Relaxed structures from a DFT study of a Si vacancy near the interface of HfO2 on Si(001)

They can include metastable forms and reference structures, such as a clean host or a free molecule. Learned potentials proposed many of the starting structures, and made any amorphous part.

A periodic cell (H4Hf39O90Si103, charge -2), relaxed in r2SCAN:
236
Lattice="10.8885 0 0 0 10.8885 0 -0.3885 -0.5417 31.6355" pbc="T T T"
Si 1.302 10.442 0.027
O 1.249 4.222 0.323
Si 2.478 3.151 0.597
Si 5.509 10.728 0.648
Si 0.02 5.262 0.68
Si 7.294 9.06 0.747
Si 7.445 3.25 0.817
Si 5.931 5.139 0.771
Si 2.275 8.407 0.769
Si 1.346 1.32 1.692
O 8.371 9.916 1.696
Si 4.033 4.252 1.95
Si 6.783 6.995 1.949
Si 6.517 1.459 2.007
Si 9.337 4.08 1.95
Si 1.053 6.904 2.037
Si 3.927 9.557 1.962
Si 10.744 2.579 3.115
Si 7.953 10.817 3.053
Si 10.552 8.357 3.227
Si 2.592 0.065 3.281
Si 2.553 5.528 3.257
Si 8.121 5.58 3.332
Si 5.249 8.133 3.309
Si 5.208 2.801 3.373
Si 9.399 1.205 4.472
Si 1.216 4.016 4.511
Si 6.701 4.139 4.611
Si 1.21 9.492 4.573
Si 6.68 9.509 4.576
Si 3.921 1.372 4.694
Si 3.906 6.797 4.682
Si 9.507 6.875 4.685
Si 10.75 -0.048 5.939
Si 8.06 2.652 5.86
Si 10.786 5.384 5.942
Si 5.334 -0.018 5.96
Si 2.541 2.726 5.985
Si 5.307 5.437 5.998
Si 2.57 8.189 5.989
Si 8.031 8.161 5.969
Si 1.184 1.341 7.309
Si 6.693 1.347 7.303
Si 9.407 4.017 7.265
Si 3.932 4.069 7.344
Si 1.233 6.768 7.326
Si 6.671 6.814 7.327
Si 3.965 9.513 7.323
Si 9.38 9.515 7.334
Si 2.579 -0.015 8.637
Si 8.047 5.408 8.611
Si 8.026 -0.018 8.699
Si 5.31 2.69 8.672
Si 10.738 2.697 8.676
Si 2.589 5.431 8.717
Si 10.735 8.126 8.675
Si 5.304 8.151 8.689
Si 3.918 1.322 10.023
Si 9.396 1.349 10.044
Si 6.691 4.083 9.99
Si 9.38 6.745 10.029
Si 1.24 9.5 9.998
Si 1.21 4.045 10.054
Si 3.97 6.785 10.063
Si 6.644 9.5 10.057
Si -0.1 -0.017 11.358
Si 5.252 -0.035 11.401
Si 2.573 2.675 11.411
Si 8.043 2.748 11.363
Si -0.141 5.408 11.42
Si 5.337 5.396 11.394
Si 7.981 8.079 11.38
Si 2.588 8.154 11.381
Si 6.606 1.428 12.643
Si 9.388 9.485 12.606
Si 3.966 4.032 12.74
Si 1.266 6.771 12.737
Si 1.223 1.318 12.808
Si 9.389 4.056 12.808
Si 6.651 6.724 12.825
Si 3.905 9.483 12.806
Si 8.011 0.038 13.815
Si -0.172 8.141 13.979
Si 5.295 2.691 14.149
Si 2.669 5.412 14.105
Si 2.565 -0.038 14.212
Si -0.103 2.719 14.178
Si 8.02 5.362 14.222
Si 5.239 8.077 14.155
Si 6.706 9.585 15.156
Si 9.263 1.31 15.31
Si 9.493 6.755 15.426
Si 1.333 4.087 15.521
Si 1.144 9.41 15.454
Si 3.987 1.295 15.578
Si 6.619 4.013 15.624
Si 3.942 6.717 15.654
Si 8.125 8.323 16.436
Si 10.337 10.584 16.566
Si 0.358 5.852 16.732
Si 2.002 7.605 16.68
Si 5.578 -0.029 16.753
Si 7.706 2.28 16.799
Si 2.926 2.952 16.892
Si 5.158 5.189 17.111
O 9.186 9.471 17.202
O 6.662 1.091 17.337
O 6.978 7.616 17.306
O 4.043 4.005 17.579
O 10.58 0.413 18.027
H 8.406 2.821 17.989
O 5.026 9.866 17.956
H 2.177 8.028 18.087
O -0.001 5.398 18.239
O 2.345 2.316 18.279
O 5.74 5.741 18.541
Hf 5.986 7.973 19.022
Hf 9.216 10.221 19.313
O 7.723 8.95 19.372
Hf 0.992 1.389 19.456
O 1.689 10.29 19.521
O 3.928 7.879 19.571
Hf 3.695 9.99 19.697
O 10.564 2.825 19.768
O 8.563 6.118 19.813
O 8.069 0.893 19.881
O 4.334 1.055 19.896
O 5.977 3.002 20.026
Hf 10.104 4.841 19.973
Hf 3.936 3.159 20.201
O 10.123 8.726 20.28
O 2.487 4.55 20.47
Hf 6.833 4.938 20.45
O 5.511 9.73 20.617
O 8.5 3.756 20.674
O 6.523 7.11 20.744
O 10.484 0.363 20.761
Hf 6.234 0.904 20.771
O 2.088 1.962 21.052
O 4.819 5.048 21.051
Hf 3.358 6.619 21.141
Hf 8.388 7.841 21.161
Hf 9.207 1.984 21.39
O 0.356 5.279 21.524
Hf 0.876 9.567 21.452
O 1.543 7.631 21.562
O 2.974 10.042 21.613
O 7.695 9.846 21.83
O 7.302 1.916 22.203
O 4.054 2.859 22.223
Hf 1.664 3.807 22.27
O 4.435 7.672 22.334
O 9.144 6.333 22.384
O -0.223 2.837 22.533
O 6.898 4.899 22.503
O 5.227 0.444 22.642
Hf 3.174 0.835 22.755
O 10.235 8.725 22.834
Hf 5.727 9.116 22.761
O 3.042 5.426 22.919
Hf 0.17 6.758 22.989
O 1.109 -0.191 23.17
Hf 5.005 4.51 23.228
O 7.439 7.949 23.232
O 9.268 0.758 23.34
O 2.047 2.273 23.666
Hf 8.664 9.758 23.693
O 0.871 5.03 24.038
Hf 7.842 5.994 23.996
Hf 0.22 1.483 24.066
Hf 6.761 1.46 24.114
O 1.648 7.72 24.332
O 6.763 10.337 24.335
O 5.911 3.206 24.433
O 3.268 -0.232 24.52
O 5.716 6.002 24.485
O 9.928 6.635 24.812
O 4.978 8.629 24.761
Hf 2.626 5.98 24.937
O 3.655 4.23 25.083
O 8.551 4.4 25.175
Hf 1.645 9.543 25.312
O 0.279 2.846 25.533
O 0.629 0.347 25.733
O 5.159 1.275 25.673
O 8.029 1.525 25.714
O 8.897 9.588 25.678
Hf 10.518 4.774 25.755
O 7.641 7.005 25.823
Hf 4.663 10.249 26.011
Hf 5.677 7.264 26.082
Hf 4.416 2.991 26.403
O 1.408 5.651 26.512
O 3.687 6.797 26.482
Hf 9.385 7.732 26.561
O 0.337 8.627 26.725
O 2.995 9.437 26.789
Hf 7.8 3.315 26.856
O 5.944 4.233 26.868
O 6.235 9.22 26.984
Hf 8.012 -0.092 27.238
O 2.528 2.682 27.326
O 9.781 3.365 27.34
Hf 0.497 1.776 27.358
O 9.892 5.956 27.491
O 9.788 0.481 27.902
O 7.081 1.738 27.942
O 4.414 0.293 28.062
Hf 2.319 6.651 28.088
O 6.186 6.751 28.135
O 8.868 8.843 28.196
O 1.392 0.163 28.361
Hf -0.064 9.657 28.629
O 4.745 2.976 28.744
O 7.83 4.334 28.73
O 3.685 5.312 28.718
Hf 5.839 4.895 28.884
Hf 10.114 4.588 29.025
O 1.675 8.388 28.953
O 7.01 -0.382 29.072
O 0.544 2.929 29.088
O 1.2 5.332 29.139
Hf 6.446 8.544 29.102
Hf 3.072 9.945 29.115
Hf 2.524 3.608 29.151
Hf 5.663 1.161 29.292
O 4.509 8.559 29.334
O -0.302 9.784 30.582
O 4.885 0.037 30.802
O 2.827 2.511 30.771
O 5.497 4.956 30.815
O 2.277 -0.528 30.876
O 9.81 5.11 30.903
O 7.312 8.157 30.852
H 7.209 2.325 30.967
H 2.552 7.232 31.224

A periodic cell (H4Hf39O90Si103, charge -2), relaxed in r2SCAN:
236
Lattice="10.8885 0 0 0 10.8885 0 -0.3885 -0.5417 31.6355" pbc="T T T"
Si 1.222 10.401 0.049
O 1.256 4.179 0.307
Si 7.826 8.681 0.403
Si 5.372 10.725 0.46
Si 2.482 3.1 0.556
Si 0.022 5.204 0.686
Si 2.227 8.352 0.728
Si 7.478 3.171 0.761
Si 5.966 5.055 0.773
O 8.356 9.814 1.537
Si 1.358 1.272 1.686
Si 6.547 1.335 1.874
Si 9.358 3.988 1.934
Si 4.054 4.168 1.918
Si 6.892 6.887 1.898
Si 3.938 9.461 1.881
Si 1.063 6.834 2.031
Si 7.974 10.672 2.917
Si 10.763 2.506 3.11
Si 2.633 -0.013 3.234
Si 2.58 5.452 3.23
Si 5.316 8.05 3.203
Si 10.561 8.288 3.215
Si 5.247 2.682 3.293
Si 8.144 5.473 3.321
Si 9.393 1.096 4.399
Si 1.238 3.949 4.491
Si 1.24 9.423 4.538
Si 6.711 9.426 4.501
Si 6.72 4.029 4.568
Si 3.956 6.736 4.612
Si 3.957 1.291 4.651
Si 9.525 6.788 4.666
Si 8.085 2.558 5.819
Si 5.374 -0.096 5.909
Si 2.573 2.653 5.947
Si -0.071 5.317 5.927
Si 5.331 5.358 5.943
Si 2.611 8.115 5.939
Si 8.048 8.09 5.929
Si 10.766 10.774 5.892
Si 9.425 3.943 7.228
Si 1.201 1.277 7.267
Si 6.716 1.274 7.271
Si 3.954 4.007 7.308
Si 1.268 6.709 7.295
Si 6.688 6.742 7.285
Si 3.993 9.448 7.28
Si 9.401 9.448 7.295
Si 2.602 -0.075 8.597
Si 5.335 2.629 8.637
Si 10.762 2.637 8.645
Si 8.068 5.344 8.576
Si 10.762 8.069 8.64
Si 8.052 -0.082 8.67
Si 2.615 5.371 8.689
Si 5.325 8.086 8.654
Si 3.936 1.269 9.99
Si 9.416 1.296 10.018
Si 1.228 3.993 10.028
Si 6.709 4.028 9.963
Si 3.988 6.733 10.04
Si 9.401 6.689 9.995
Si 1.26 9.449 9.97
Si 6.663 9.442 10.027
Si -0.079 -0.064 11.336
Si 8.062 2.7 11.341
Si 5.271 -0.084 11.374
Si 2.594 2.625 11.385
Si 5.357 5.347 11.372
Si -0.123 5.361 11.397
Si 8.003 8.028 11.352
Si 2.606 8.108 11.359
Si 6.62 1.384 12.625
Si 9.402 9.442 12.585
Si 3.979 3.989 12.721
Si 1.278 6.733 12.719
Si 1.242 1.276 12.789
Si 9.404 4.016 12.79
Si 6.67 6.682 12.804
Si 3.921 9.443 12.788
Si 8.025 -0.006 13.801
Si -0.157 8.109 13.968
Si 5.311 2.657 14.136
Si 2.681 5.374 14.085
Si 5.259 8.04 14.137
Si 2.583 -0.073 14.201
Si -0.086 2.681 14.159
Si 8.036 5.328 14.209
Si 6.714 9.555 15.153
Si 9.277 1.276 15.29
Si 9.499 6.733 15.417
Si 1.153 9.385 15.449
Si 1.34 4.061 15.508
Si 3.997 1.272 15.571
Si 6.627 3.99 15.617
Si 3.953 6.685 15.633
Si 8.139 8.307 16.444
Si 10.348 10.567 16.572
Si 0.362 5.83 16.724
Si 2.016 7.576 16.666
Si 5.589 -0.046 16.751
Si 7.724 2.257 16.779
Si 2.932 2.935 16.883
Si 5.163 5.175 17.113
O 9.199 9.454 17.212
O 6.684 1.068 17.325
O 6.999 7.612 17.333
O 4.047 3.989 17.572
O 10.579 0.415 18.029
H 8.432 2.794 17.968
O 5.034 9.869 17.969
H 2.207 7.993 18.073
O -0.01 5.397 18.236
O 2.325 2.309 18.262
O 5.728 5.744 18.545
Hf 5.979 7.992 19.027
Hf 9.209 10.246 19.321
O 7.704 8.987 19.393
Hf 0.985 1.415 19.465
O 1.683 10.315 19.539
O 3.922 7.91 19.592
Hf 3.692 10.024 19.717
O 10.552 2.849 19.775
O 8.562 6.151 19.842
O 8.063 0.919 19.9
O 4.335 1.089 19.91
Hf 10.099 4.869 19.983
O 5.972 3.035 20.058
Hf 3.935 3.195 20.237
O 10.101 8.76 20.312
O 2.481 4.59 20.488
Hf 6.826 4.967 20.478
O 5.496 9.763 20.648
O 8.495 3.788 20.694
O 10.476 0.393 20.771
Hf 6.231 0.926 20.798
O 6.509 7.136 20.753
O 2.085 2.005 21.059
O 4.811 5.089 21.08
Hf 3.349 6.662 21.167
Hf 8.365 7.878 21.186
Hf 9.199 2.014 21.405
O 0.339 5.321 21.54
Hf 0.865 9.608 21.475
O 1.529 7.672 21.583
O 2.962 10.083 21.631
O 7.666 9.892 21.863
O 7.295 1.948 22.229
O 4.046 2.906 22.254
Hf 1.655 3.857 22.29
O 9.127 6.384 22.418
O 4.423 7.714 22.368
O -0.23 2.88 22.539
O 6.888 4.943 22.534
O 5.211 0.488 22.662
Hf 3.16 0.878 22.773
Hf 5.708 9.164 22.799
O 3.026 5.475 22.943
O 10.226 8.779 22.87
Hf 0.153 6.805 23.011
O 1.1 -0.14 23.189
Hf 4.991 4.572 23.262
O 7.421 7.996 23.259
O 9.268 0.794 23.354
O 2.037 2.321 23.683
Hf 8.645 9.804 23.722
Hf 7.82 6.045 24.032
Hf 0.205 1.54 24.081
Hf 6.73 1.506 24.14
O 0.858 5.089 24.064
O 1.637 7.773 24.348
O 6.734 10.384 24.366
O 3.262 -0.207 24.523
O 5.893 3.261 24.474
O 5.706 6.055 24.526
O 9.909 6.696 24.842
O 4.988 8.66 24.82
Hf 2.616 6.048 24.972
O 3.639 4.293 25.1
O 8.541 4.454 25.205
Hf 1.611 9.6 25.315
O 0.258 2.912 25.539
O 5.12 1.32 25.673
O 8.002 1.565 25.733
O 8.835 9.636 25.713
O 0.61 0.414 25.751
Hf 10.513 4.846 25.782
O 7.624 7.045 25.871
Hf 4.633 10.291 26.038
Hf 5.673 7.315 26.159
Hf 4.41 3.051 26.405
O 1.403 5.735 26.548
O 3.687 6.846 26.521
Hf 9.364 7.787 26.6
O 0.292 8.712 26.719
O 2.947 9.503 26.798
Hf 7.793 3.35 26.864
O 5.944 4.301 26.888
O 6.178 9.252 27.096
Hf 7.984 -0.083 27.299
O 2.511 2.75 27.325
Hf 0.466 1.842 27.362
O 9.769 3.421 27.354
O 9.876 6.015 27.519
O 9.755 0.551 27.92
O 4.388 0.353 28.044
O 7.053 1.756 27.956
Hf 2.346 6.74 28.145
O 8.86 8.927 28.225
O 6.206 6.834 28.26
O 1.359 0.242 28.389
O 4.727 3.031 28.725
O 7.825 4.358 28.745
Hf -0.098 9.716 28.652
O 3.691 5.37 28.762
Hf 5.851 4.946 28.903
Hf 10.11 4.641 29.04
O 1.6 8.466 28.957
O 0.533 2.994 29.092
Hf 2.511 3.669 29.147
Hf 3.008 10.049 29.124
O 6.952 -0.358 29.171
O 1.198 5.399 29.157
O 4.329 8.525 29.214
Hf 5.612 1.24 29.278
Hf 6.279 8.622 29.267
O 10.501 9.795 30.608
O 4.638 0.105 30.695
O 2.817 2.497 30.721
O 5.507 4.92 30.828
H 7.253 2.293 30.903
O 9.8 5.093 30.93
O 2.188 10.338 30.904
H 2.468 7.19 31.157
O 5.981 8.955 31.468

A periodic cell (H4Hf39O90Si103, charge -2), relaxed in r2SCAN:
236
Lattice="10.8885 0 0 0 10.8885 0 -0.3885 -0.5417 31.6355" pbc="T T T"
Si 1.221 10.329 0.037
O 1.195 4.086 0.293
Si 2.394 2.978 0.538
Si 5.425 10.462 0.458
Si 7.432 3.1 0.742
Si 0.002 5.149 0.678
Si 2.222 8.284 0.729
Si 5.808 4.935 0.918
Si 1.291 1.184 1.701
Si 6.649 1.148 1.848
Si 9.328 3.932 1.921
Si 3.909 9.392 1.92
Si 3.926 4.024 1.953
Si 1.054 6.768 2.025
Si 6.781 6.655 2.163
Si 8.21 10.647 3.036
Si 10.728 2.468 3.142
Si 2.615 -0.043 3.249
Si 5.279 2.554 3.236
Si 10.534 8.249 3.192
Si 2.564 5.421 3.271
Si 5.313 8.091 3.31
Si 8.225 5.358 3.429
Si 9.351 1.173 4.542
Si 1.207 3.933 4.518
Si 1.187 9.422 4.544
Si 6.756 9.506 4.531
Si 6.687 3.958 4.588
Si 3.951 1.264 4.662
Si 3.942 6.722 4.652
Si 9.526 6.799 4.71
Si 10.75 -0.102 5.937
Si 8.071 2.596 5.933
Si 5.361 10.782 5.949
Si 2.566 2.642 5.956
Si -0.073 5.317 5.969
Si 5.32 5.332 5.96
Si 2.578 8.113 5.954
Si 8.03 8.106 5.957
Si 1.199 1.278 7.3
Si 6.686 1.275 7.324
Si 3.934 4.001 7.33
Si 9.403 3.987 7.296
Si 1.256 6.715 7.332
Si 6.672 6.742 7.299
Si 3.964 9.452 7.302
Si 9.39 9.45 7.331
Si 2.59 -0.07 8.632
Si 8.055 5.385 8.627
Si 8.035 -0.078 8.704
Si 5.311 2.639 8.674
Si 10.752 2.648 8.67
Si 2.606 5.375 8.715
Si 5.301 8.087 8.665
Si 10.75 8.079 8.674
Si 3.925 1.272 10.023
Si 9.407 1.301 10.04
Si 6.701 4.039 9.986
Si 9.395 6.711 10.041
Si 6.646 9.438 10.046
Si 1.251 9.455 10.001
Si 1.22 3.997 10.055
Si 3.983 6.734 10.064
Si -0.086 -0.055 11.355
Si 5.265 -0.079 11.393
Si 2.585 2.63 11.407
Si 8.056 2.708 11.355
Si -0.126 5.37 11.419
Si 5.355 5.354 11.393
Si 7.997 8.042 11.381
Si 2.604 8.112 11.378
Si 6.607 1.4 12.636
Si 9.391 9.463 12.603
Si 3.974 3.997 12.733
Si 1.275 6.742 12.738
Si 1.23 1.286 12.807
Si 9.397 4.026 12.804
Si 6.663 6.694 12.822
Si 3.913 9.454 12.805
Si 8.021 0.025 13.8
Si -0.164 8.126 13.962
Si 5.302 2.667 14.138
Si 2.683 5.387 14.085
Si 5.255 8.056 14.145
Si 2.572 -0.06 14.208
Si -0.09 2.695 14.168
Si 8.032 5.344 14.212
Si 6.715 9.579 15.145
Si 9.27 1.294 15.297
Si 9.503 6.747 15.409
Si 1.143 9.397 15.449
Si 1.344 4.076 15.506
Si 3.992 1.283 15.575
Si 6.625 3.999 15.609
Si 3.951 6.695 15.634
Si 8.146 8.325 16.417
Si 10.341 10.578 16.562
Si 5.593 -0.026 16.738
Si 0.368 5.847 16.699
Si 2.013 7.587 16.654
Si 7.719 2.274 16.775
Si 2.934 2.955 16.877
Si 5.168 5.185 17.091
O 9.194 9.47 17.207
O 6.676 1.09 17.332
O 7.001 7.614 17.293
O 4.059 3.997 17.593
O 10.576 0.424 18.027
H 8.42 2.82 17.964
O 5.04 9.883 17.959
H 2.195 8.004 18.063
O -0.008 5.404 18.21
O 2.344 2.352 18.283
O 5.743 5.759 18.52
Hf 5.987 8.006 18.974
Hf 9.193 10.262 19.316
Hf 0.978 1.42 19.439
O 7.705 8.989 19.356
O 1.693 10.334 19.531
O 3.934 7.946 19.557
Hf 3.704 10.046 19.699
O 10.557 2.86 19.769
O 8.568 6.162 19.809
O 8.055 0.946 19.889
O 4.312 1.12 19.88
Hf 10.105 4.88 19.945
O 5.955 3.057 20.024
Hf 3.9 3.224 20.126
O 10.111 8.778 20.292
O 2.466 4.612 20.427
Hf 6.83 4.994 20.422
O 8.491 3.799 20.642
O 5.517 9.822 20.63
O 6.513 7.156 20.712
O 10.475 0.411 20.77
Hf 6.215 1.018 20.766
O 2.064 2.018 21.042
O 4.803 5.118 21.015
Hf 3.345 6.696 21.115
Hf 8.37 7.882 21.152
Hf 9.206 2.041 21.383
O 0.343 5.329 21.509
O 1.53 7.694 21.538
Hf 0.868 9.631 21.459
O 2.968 10.107 21.627
O 7.751 9.873 21.813
O 7.311 1.986 22.21
O 4.011 2.953 22.176
Hf 1.665 3.87 22.242
O 4.445 7.729 22.313
O 9.145 6.389 22.392
O -0.233 2.9 22.542
O 6.895 4.952 22.479
O 5.216 0.541 22.631
Hf 3.176 0.924 22.731
Hf 5.734 9.196 22.715
O 2.995 5.526 22.87
O 10.258 8.778 22.858
Hf 0.171 6.81 22.97
Hf 4.97 4.602 23.145
O 1.089 -0.12 23.197
O 7.419 7.987 23.218
O 9.248 0.837 23.395
O 2.046 2.357 23.667
Hf 8.678 9.808 23.69
O 0.852 5.09 24.049
Hf 7.856 6.03 23.996
Hf 6.831 1.516 24.143
Hf 0.224 1.575 24.086
O 1.639 7.803 24.306
O 6.786 10.41 24.261
O 5.824 3.236 24.378
O 3.249 -0.074 24.541
O 5.74 6.032 24.461
O 4.945 8.775 24.715
O 9.933 6.674 24.817
O 3.648 4.357 24.942
Hf 2.575 6.076 24.934
O 8.527 4.451 25.273
Hf 1.618 9.641 25.275
O 0.319 2.923 25.592
O 5.267 1.304 25.703
O 8.831 9.653 25.697
O 0.622 0.44 25.757
O 8.028 1.581 25.795
Hf 10.536 4.851 25.791
O 7.65 7.106 25.776
Hf 5.671 7.357 25.966
Hf 4.619 10.339 26.015
Hf 4.475 3.099 26.159
O 3.696 6.887 26.424
Hf 9.39 7.795 26.544
O 1.448 5.727 26.56
O 0.299 8.752 26.659
O 2.942 9.562 26.782
Hf 7.824 3.321 26.974
O 5.903 4.143 27.043
O 6.18 9.28 27.015
Hf 7.991 -0.12 27.335
Hf 0.45 1.814 27.394
O 2.832 2.805 27.372
O 9.809 3.425 27.425
O 9.928 6.035 27.515
O 9.785 0.551 27.934
O 6.071 6.777 27.906
O 4.418 0.393 28.119
O 7.116 1.697 28.071
Hf 2.525 6.779 28.154
O 8.9 8.908 28.189
O 1.386 0.241 28.409
Hf -0.068 9.682 28.628
O 7.854 4.374 28.782
O 3.839 5.372 28.799
O 1.599 8.45 28.915
O 0.707 3.033 29.026
Hf 10.314 4.695 29.035
Hf 5.981 5.057 29.021
O 4.211 8.353 29.032
Hf 6.193 8.495 29.052
Hf 3.025 10.043 29.119
Hf 2.711 3.654 29.187
O 1.362 5.42 29.188
O 6.971 10.387 29.188
Hf 5.682 1.199 29.389
O 5.014 3.132 29.405
O 7.075 6.886 30.144
O 10.506 9.722 30.589
O 4.712 -0.181 30.676
O 2.762 2.364 30.732
H 7.345 2.291 30.904
O 9.845 5.09 30.906
O 2.193 10.272 30.906
O 5.407 5.468 31.168
H 2.499 7.136 31.169
O 5.81 8.506 31.434
Si 6.352 6.903 31.603

A periodic cell (H4Hf39O90Si103, charge +1, net moment 1 μB), relaxed in r2SCAN:
236
Lattice="10.8885 0 0 0 10.8885 0 -0.3885 -0.5417 31.6355" pbc="T T T"
O 1.124 9.284 0.133
O 1.291 4.093 0.186
Si 5.927 0.262 0.333
O 9.473 9.533 0.38
Si 2.379 2.874 0.528
Si 2.356 8.235 0.625
O 4.532 10.382 0.622
Si 0.052 5.108 0.653
Si 6.069 5.009 0.771
Si 7.707 3.225 0.856
Si 7.975 9.281 1.082
Si -0.013 9.833 1.244
Si 1.116 1.15 1.811
Si 4.092 4.021 1.831
Si 6.978 6.998 1.807
Si 1.272 6.673 1.917
Si 3.892 9.477 1.875
Si 6.849 1.421 2.083
Si 9.464 4.074 2.083
Si 0.07 8.286 3.142
Si 8.152 10.717 3.142
Si 2.728 5.372 3.215
Si 5.401 8.156 3.156
Si 2.654 0.039 3.258
Si 10.805 2.59 3.285
Si 5.347 2.713 3.317
Si 8.182 5.604 3.313
Si 9.442 1.226 4.607
Si 1.31 4.036 4.564
Si 6.767 4.136 4.588
Si 4.045 6.791 4.561
Si 9.531 6.981 4.592
Si 1.366 9.526 4.644
Si 6.707 9.542 4.567
Si 3.993 1.378 4.661
Si 8.109 2.699 5.917
Si -0.026 5.491 5.889
Si -0.056 -0.04 5.99
Si 5.377 -0.003 5.962
Si 2.635 2.734 6.001
Si 5.386 5.449 5.965
Si 2.7 8.138 5.965
Si 8.086 8.228 5.958
Si 9.472 4.104 7.241
Si 1.276 1.354 7.331
Si 6.736 1.368 7.319
Si 4.015 4.094 7.344
Si 1.314 6.791 7.329
Si 6.752 6.825 7.304
Si 4.031 9.516 7.321
Si 9.446 9.531 7.359
Si -0.085 2.746 8.649
Si 8.111 5.44 8.628
Si 2.645 -0.016 8.659
Si 8.081 0.007 8.708
Si 5.367 2.711 8.691
Si 2.651 5.438 8.719
Si -0.084 8.142 8.685
Si 5.376 8.158 8.68
Si 3.972 1.342 10.038
Si 9.449 1.397 10.03
Si 6.747 4.106 10.004
Si 9.44 6.77 10.046
Si 1.289 9.519 10.021
Si 1.264 4.066 10.064
Si 4.025 6.804 10.065
Si 6.696 9.52 10.061
Si -0.06 0.02 11.358
Si 5.303 -0.014 11.413
Si 2.616 2.689 11.425
Si 8.092 2.769 11.379
Si -0.095 5.423 11.435
Si 5.378 5.411 11.406
Si 8.025 8.099 11.388
Si 2.635 8.165 11.397
Si 9.418 9.519 12.606
Si 6.647 1.451 12.664
Si 1.259 1.343 12.824
Si 4.004 4.047 12.764
Si 9.428 4.08 12.829
Si 6.689 6.74 12.836
Si 1.309 6.781 12.761
Si 3.946 9.507 12.815
Si 8.033 0.046 13.838
Si -0.145 8.167 13.975
Si 2.697 5.41 14.144
Si 2.604 -0.013 14.223
Si -0.073 2.738 14.198
Si 5.335 2.714 14.185
Si 8.042 5.373 14.247
Si 5.265 8.087 14.162
Si 6.713 9.595 15.181
Si 9.27 1.345 15.317
Si 9.514 6.783 15.427
Si 1.171 9.437 15.446
Si 4.018 1.316 15.614
Si 1.351 4.086 15.576
Si 6.641 4.04 15.688
Si 3.965 6.743 15.675
Si 10.373 -0.258 16.542
Si 8.144 8.343 16.45
Si 0.367 5.88 16.741
Si 2.014 7.634 16.681
Si 5.593 -0.028 16.795
Si 7.719 2.281 16.839
Si 2.962 2.963 16.951
Si 5.158 5.235 17.164
O 9.217 9.507 17.21
O 6.699 1.067 17.386
O 7.041 7.684 17.418
O 4.03 4.068 17.638
O 10.616 0.471 18.021
H 8.444 2.799 18.028
O 5.026 9.871 18.038
H 2.17 8.088 18.083
O -0.038 5.439 18.258
O 2.478 2.272 18.381
O 5.7 5.85 18.616
Hf 5.947 7.981 19.064
Hf 9.251 10.223 19.247
Hf 1.002 1.396 19.469
O 7.674 9.037 19.482
O 1.643 10.276 19.518
O 3.821 7.817 19.618
Hf 3.611 9.935 19.695
O 5.934 3.24 19.769
O 8.086 0.847 19.916
O 10.588 2.845 19.852
Hf 10.03 4.845 19.938
O 8.489 6.183 19.851
O 4.455 0.95 20.12
Hf 4.023 3.102 20.207
O 10.119 8.712 20.204
O 2.463 4.448 20.486
Hf 6.743 4.958 20.469
O 8.438 3.769 20.672
O 5.377 9.507 20.651
O 10.481 0.359 20.773
Hf 6.329 0.473 20.879
O 6.464 7.22 20.948
O 2.148 1.915 21.089
O 4.749 5.038 21.147
Hf 3.163 6.467 21.065
Hf 8.435 7.827 21.149
Hf 9.133 1.992 21.366
Hf 0.803 9.53 21.441
O 0.284 5.24 21.505
O 1.405 7.58 21.592
O 2.856 10.071 21.639
O 7.518 9.839 21.935
O 7.178 1.866 22.134
Hf 1.535 3.713 22.227
O 4.307 2.71 22.284
O 9.026 6.256 22.428
O 4.146 7.488 22.381
O 10.58 2.773 22.579
O 6.807 4.844 22.553
Hf 5.592 8.715 22.634
Hf 3.325 0.855 22.72
O 9.988 8.619 22.708
O 5.317 0.107 22.765
O 2.919 5.242 22.933
Hf 0.054 6.68 23.014
O 9.159 0.701 23.308
Hf 4.928 4.455 23.302
O 0.796 10.403 23.328
O 7.385 7.963 23.41
O 1.98 2.118 23.601
Hf 8.587 9.702 23.697
O 0.727 4.962 24.042
Hf 7.686 5.977 24.001
Hf 0.145 1.388 24.062
Hf 6.649 1.552 24.053
O 3.121 10.424 24.339
O 1.511 7.588 24.361
O 5.544 6.051 24.473
O 6.179 3.356 24.671
O 5.031 8.607 24.698
O 6.738 -0.281 24.935
Hf 2.529 5.822 24.945
O 9.81 6.669 24.875
O 4.681 1.417 24.994
O 3.605 4.099 25.099
O 8.5 4.465 25.127
Hf 1.516 9.487 25.12
O 0.172 2.782 25.509
O 8.162 1.704 25.587
O 8.824 9.451 25.686
Hf 4.672 10.37 25.653
O 0.665 0.322 25.791
Hf 10.412 4.695 25.763
O 7.432 6.829 26.01
Hf 5.481 7.259 26.164
Hf 4.287 2.823 26.502
O 1.294 5.518 26.509
O 3.537 6.698 26.528
Hf 7.492 3.465 26.626
Hf 9.172 7.574 26.61
O 2.995 9.308 26.586
Hf 7.826 0.064 26.779
O 0.151 8.641 26.811
O 5.612 4.414 26.902
O 6.057 9.212 27.029
O 6.349 1.806 27.215
Hf 0.275 1.774 27.325
O 9.55 3.277 27.285
O 2.297 2.698 27.379
O 4.048 0.58 27.468
O 9.788 5.867 27.505
O 9.671 0.3 27.734
Hf 2.104 6.464 28.124
O 5.873 6.993 28.436
O 8.748 8.603 28.435
Hf 2.895 9.933 28.439
O 1.21 0.11 28.547
Hf -0.247 9.541 28.486
O 7.608 4.318 28.593
O 7.099 -0.075 28.737
O 4.539 2.95 28.752
Hf 5.628 4.958 28.898
O 3.465 5.263 28.886
O 1.686 8.356 28.892
Hf 5.389 1.064 28.95
Hf 9.858 4.448 29.025
Hf 6.5 8.869 29.049
O 0.29 2.814 29.098
O 0.96 5.205 29.146
Hf 2.299 3.478 29.244
O 4.69 9.749 29.334
O 2.605 2.099 30.656
O 5.519 4.823 30.82
O 5.345 0.902 30.89
O 9.715 4.945 30.931
H 2.659 7.197 31.032
H 7.73 2.326 31.089
O 6.61 9.366 31.346
